{"compound": "AlN(0001) surface with three F atoms per four surface Al atoms", "system": "surface F atom (bonded to Al; 0.1 Å below the adsorbate-free surface's top heavy atom; one of 4 alike) beside intact adsorbed PH3, 1.00 nm⁻² coverage", "method": "r²SCAN ΔSCF on r²SCAN+rVV10 geometries", "remark": "its lab check passed, but had no case like this; the slab has an unscreened polarization field; the slab's own field lowers the top's lines by roughly 0.55 eV against the substrate's; a bond of the surface opens", "F 1s core-level binding energy (CLBE, from the surface's pre-adsorption vacuum level, aligned to one measured peak) [eV]": 690.53}
{"compound": "hydroxylated α-cristobalite SiO2(101) (single silanols, 4.9 OH/nm²)", "system": "reaction O-SiI3* + NH3 → O-SiI2(NH2)* + HI (co-reactant's ligand exchange; following O-H* + SiI4 → O-SiI3* + HI; the grafted Si is bonded to one O of the surface), computational cell spanning 1.63 nm^2", "method": "HSE06-D3(BJ)//r²SCAN+rVV10", "remark": "not checked against measurements", "reactant adsorption energy (negative if bound) [eV]": -0.74, "energy of the separated products relative to the separated reactants [eV]": 0.04, "reaction energy from separated reactants to separated products at the most favorable site found [eV]": -0.04, "E(adsorbed products before desorption) − E(separated reactants) [eV]": -0.47, "gaseous product desorption energy [eV]": 0.51}
{"compound": "bare Al(111) substrate", "system": "ordered monolayer of the sulfonic acid C10H5F17O3S (R-SO3H → RSO3* + ½ H2, R = 1H,1H,2H,2H-perfluorodecyl)", "method": "optB88-vdW on rev-vdW-DF2 geometries", "remark": "this kind of calculation missed its lab check", "grafting density giving the lowest per-molecule energy (of 2.42, 2.9 and 3.63) [molecules/nm²]": 3.63}
{"compound": "HfZrO4", "space_group": "Pc", "system": "Au on Hf's site, polar orthorhombic phase, Hf and Zr in alternate (001) planes, charge 0, spin 1/2, about C1 symmetry, nucleus: Zr with 7 O at 2.02 to 2.26 Å, 2.13 Å from the atom with the most spin", "method": "HSE06", "remark": "hardly checked against measurements for such a metal; the isotropic part lacks core polarization", "⁹¹Zr dipolar hyperfine term T (A∥ = a_iso + 2T) [MHz]": 0.22}
{"compound": "monoclinic zirconia", "system": "defect pair of F at an interstitial site and Al substituting for Zr, charge state -1, total spin 1/2, approximate point group C1", "method": "DD-PBE0 on HSE06 geometries", "remark": "this charge is never the stable one", "net unpaired spin on all aluminum atoms combined [electrons]": 0.00, "net unpaired spin on all fluorine atoms combined [electrons]": 0.00, "net unpaired spin on all oxygen atoms combined [electrons]": 1.03, "net unpaired spin on all zirconium atoms combined [electrons]": -0.04}
{"compound": "germanium (100)-(2×1) with a single chlorine on each dimer atom", "system": "in-plane supercell area: 1.28 nm2", "method": "r²SCAN+rVV10", "valence-band maximum (VBM) of the upper half-slab on the absolute vacuum scale [eV]": -6.40, "E_LUMO − E_vac for the upper half of the slab [eV]": -5.08}
{"compound": "adsorbate-free Ir(111)", "system": "band of the C-H stretch of CH bonded to two C and Ru (the lower in wavenumber of 2 such; one mode per cell) at the reacting site after the step Ru(EtCp)2 → C14H17Ru* + H* (Ru(EtCp)2 dissociates at a C-H bond of an ethyl's CH3), slab model with a cell area of 1.0 nm²", "method": "r²SCAN+rVV10", "remark": "the product may have lower forms", "mean bond distance of the stretching bonds [Å]": 1.084, "axial component of the bond's Cartesian interatomic force constant [eV/Å²]": 32.8}
{"compound": "surface reaction AlH2(CH3)* → AlH(CH3)* + H* over θ-CuAl2(101) (Al/Cu termination)", "method": "RPBE//rev-vdW-DF2", "remark": "this method puts whole depositions too far uphill", "energy change of the surface reaction, each species adsorbed on its own [eV]": -0.14}
{"compound": "amorphous mixed oxide of indium, gallium and zinc in the atomic proportions 1:1:2", "system": "O atom (bonded to 2 In and 1 Ga; 2.89 Å from the defect) at an O vacancy with one H 2.4 Å away (charge -1; as H on metal; the missing O was bonded to 1 In, 1 Ga and 2 Zn; the metals nearest to the vacant site are Zn at 1.5 Å, Zn at 1.6 Å, In at 2.0 Å, Ga at 3.0 Å and Ga at 3.6 Å)", "method": "r²SCAN", "remark": "not checked against measurements; a learned potential made the glass; it may ionize in a larger cell; metals trap two of the electrons, and in HSE06 such forms are almost never as stable as charge +1; includes a lasting rearrangement of the glass; without the cell's charged background, about 0.2 eV higher per unit of positive charge; with the core hole its sign may differ", "ΔEB(O 1s, initial state) with respect to the pristine-film O average [eV]": -0.92, "initial-state oxygen 1s core-electron binding energy minus that of the same atom without the defect [eV]": 0.15}
{"compound": "N-vacancy defect near the interface between SiO2 and GaN(1-100)", "system": "4.4 Å from the interface 1 plane, in GaN, coordinated to 4 Ga", "method": "HSE06", "remark": "one site in one model; this method missed its lab check", "Fermi-contact term A_iso for Ga-69, atom of highest spin density, q = 0 [MHz]": 783.2}
{"compound": "amorphous HfO2 on single-layer WS2", "system": "Hf atom (bonded to 7 O at 2.03 to 2.26 Å; 2.7 Å from the defect's centre; 4.8 Å into the amorphous HfO2 from the interface) at interstitial H (charge +1; 5.8 Å into the amorphous HfO2 from the interface) in a stack", "method": "HSE06 ΔSCF on HSE06+D3(BJ) geometries", "remark": "atoms' shifts narrowly missed their lab check; one small model of the interface; the frozen core made Hf's shifts 21% too large in test molecules", "ΔBE(Hf 4f) vs. the interior mean of defect-free amorphous HfO2 [eV]": 0.32}
{"compound": "gas-phase ion-pair formation e⁻ + SiF3(NMe2) → SiF3⁻ + NMe2⁺ (rearranged) + e⁻", "method": "CCSD(T)//ωB97X-D3(BJ)", "remark": "not checked against measurements", "0 K thermochemical threshold energy [eV]": 7.95}
{"compound": "amorphous mixed oxide of indium, gallium and zinc in the atomic proportions 10:1:1", "system": "In atom (bonded to 5 O; 3.38 Å from the defect) at interstitial H (charge -1; as a hydroxyl; nearest metals In at 2.6 Å, In at 2.6 Å, In at 2.8 Å, In at 2.9 Å and Zn at 2.9 Å)", "method": "LAK on r²SCAN geometries", "remark": "such values missed their lab check, which had only other elements; a learned potential made the glass; metals trap two of the electrons, and in HSE06 such forms are almost never as stable as charge +1; includes a lasting rearrangement of the glass", "C_Q(¹¹⁵In) [MHz]": -137}
{"compound": "B1 magnesium oxide", "system": "Zn at an interstitial site, zero net charge", "method": "r²SCAN", "on-site IFC of Zn (softest axis) [eV/Å²]": 11.3, "on-site force constant of Zn along the intermediate principal axis [eV/Å²]": 11.3, "Zn self-force constant along the stiffest principal axis [eV/Å²]": 25.0}
{"compound": "amorphous mixed oxide of indium, gallium and zinc in the atomic proportions 5:1:6", "system": "Zn atom (bonded to 5 O; 3.85 Å from the defect) at interstitial H (charge +1; as a hydroxyl; nearest metals Zn at 2.4 Å, Zn at 2.4 Å, In at 2.6 Å, Ga at 2.7 Å and In at 2.9 Å)", "method": "r²SCAN", "remark": "such values missed their lab check; a learned potential made the glass", "C_Q(⁶⁷Zn) [MHz]": -21.6, "electric-field-gradient (EFG) asymmetry η": 0.80}
{"compound": "rutile germanium dioxide", "space_group": "P42/mnm", "system": "defect pair of a missing O atom and Sb substituting for Ge, charge +1, atom: O with 2 Ge at 1.86 Å and 1 Sb at 2.03 Å, 2.0 Å from the defect", "method": "PBEsol ΔSCF on r²SCAN geometries", "remark": "such values missed their lab check", "ΔBE(O 1s) vs. defect-free bulk [eV]": 0.23}